Simulation summary

Within r2SCAN, the point defect W_{Bi} in monoclinic BiSnAg₂Te₄ (P2/m, No. 10) (on 1 of 4 sublattice sites) (remark: doubtful: a missing or small moment may come from starting with too little spin, or none) is found to have an average bond length at the dopant site (6 nearest neighbors) of 2.764 angstrom and a volumetric strain based on volume per atom of -1.487 %.

The point defect Ga_{Ti} in L21 AlCu₂Ti (on 1 of 8 sublattice sites) was studied in LDA, where its electronic DOS in a window of about ±0.4 eV centered on the Fermi energy equals 0.423 states/eV per atom.

Within PBEsol, the point defect Ga_{Cd} (next to 1 S and 3 Te) in monoclinic Zn₅Cd₃S₂Te₆ (Cm, No. 8) (on 1 of 6 sublattice sites) is found to have a substitution energy E_sub of 0.7 eV.

Within PET-MAD-S 1.6 (machine-learned potential), the point defect Sn_{Al} in fluorite-type Al₂Au (on 1 of 16 sublattice sites) is found to have a substitution energy E_sub of 0.8 eV.

cubic CrRb₃H₆ (Fm3̄m, No. 225) was studied in SevenNet-0 (machine-learned potential), where its compression modulus equals 18 GPa.

The point defect Hᵢ (q = 0) in triclinic Sn₄Cu₅Au (P1, No. 1) (vs. pure elements, 30 atoms/cell) was studied in HSE06 (remark: doubtful: it includes the strain energy of another functional's geometry), where its energy of formation equals 0.7 eV.

The point defect V_{Zr} (q = 0) in rhombohedral Zr₆BI₁₂ (R3̄, No. 148) (vs. pure elements, 38 atoms/cell) was studied in LDA (remark: doubtful: it includes the strain energy of another functional's geometry), where its energy of formation equals 3.3 eV.

orthorhombic BaH₂TeO₂F₄ (100) (Pmn2₁, No. 31) (4.1 Å thick layer) was studied in PBEsol+D3(BJ), where its ionization potential (IP) equals 6.8 eV.

The point defect C_{O} (site 4 of 4) in monoclinic TaLaO₄ (on 1 of 16 sublattice sites) was studied in r2SCAN, where its substitution energy E_sub equals 8.4 eV.

Within SG4, tetragonal Rh₂W (001) (I4₁/amd, No. 141) (11.5 Å thick layer) (remark: doubtful: it includes the strain energy of another functional's geometry) is found to have a surface formation energy of 3.6 J/m^2.

Within r2SCAN+rVV10, ZrSnSe4 (P21/m) (remark: doubtful: it includes the strain energy of another functional's geometry) is found to have a formation energy of -1.0 eV/atom.

Within r2SCAN, the point defect Cu_{Ni} in tetragonal Al₅NiIrRu₃ (P4mm, No. 99) (on 1 of 4 sublattice sites) is found to have an electronic DOS in a window of about ±0.4 eV centered on the Fermi energy of 0.439 states/eV per atom.